ZrTa3O6 (R-3)
functional: r²SCAN
cell volume per atom: 14.0 Å^3/atom